## α-cristobalite SiO2(101) with 4.9 single silanols per nm², reaction O-Ge(OEt)3* + Sb(SiMe3)3 → O-Ge(OEt)2(Sb(SiMe3)2)* + SiMe3(OEt) (ligand swap with a co-reactant; following O-H* + Ge(OEt)4 → O-Ge(OEt)3* + EtOH; the grafted Ge is bonded to one O of the surface), 1.63 nm² cell
r2SCAN+rVV10 results
remark: not checked against measurements
adsorption energy before reaction (negative if bound): -0.75 eV
reaction energy (from the separated reactants to the separated products): -1.08 eV
reaction energy (from the separated reactants to the separated products, at the best site found): -1.34 eV
reaction energy (from the separated reactants to the adsorbed products, before desorption): -1.91 eV
desorption energy of the gaseous product: 0.83 eV

## Si(100)-(2×1), with one NH2 and one H on each dimer, and every NH2 on the same side of the row, etch step (*Si)2(*SiH)Si(NH2) + HBr(g) → (*Si)2SiBr(NH2) + *SiH2 (HBr breaking the Si-Si dimer bond), 1.18 nm² cell
rev-vdW-DF2//r2SCAN+rVV10 results
remark: not checked against measurements; a proton is already shared or passed in the adsorbed state
adsorption energy before reaction (negative if bound): -1.06 eV

## (0001)-oriented beta-Si3N4 with surface concentrations of 6.0 NH2/nm2 and 6.0 NH/nm2, reaction N-H* + In(acac)3 → N-In(acac)2* + Hacac (first ligand exchange), in-plane supercell area of 1.50 nm²
r2SCAN+rVV10 results
remark: not checked against measurements
adsorption energy before reaction (negative if bound): -1.37 eV
reaction energy (from the separated reactants to the separated products): 0.48 eV
reaction energy (from the separated reactants to the separated products, at the best site found): 0.19 eV
reaction energy (from the separated reactants to the adsorbed products, before desorption): -0.27 eV
desorption energy of the gaseous product: 0.75 eV

## Ge(100)-(2×1), with one I on each dimer atom, etch step (*Ge)2(*GeI)GeI + HF(g) → (*Ge)2GeIF + *GeHI (HF breaking the Ge-Ge dimer bond), 1.28 nm² cell
HSE06-D3(BJ)//r2SCAN+rVV10 with a ωB97M-V cluster correction results
remark: not checked against measurements
adsorption energy before reaction (negative if bound): -0.20 eV
reaction energy (from the separated reactants to the product): 0.81 eV

## OH-terminated α-Al2O3(0001) with a bridging-OH coverage of 15.3 per nm², reaction O-H* + Co(iPr-amd)2 → O-Co(iPr-amd)* + HiPr-amd (first ligand exchange; iPr-amd = N,N'-diisopropylacetamidinato), A = 1.37 nm² per surface cell
RPBE//r2SCAN+rVV10 results
remark: not checked against measurements; a bond of the adsorbed molecule has already changed
adsorption energy before reaction (negative if bound): 1.94 eV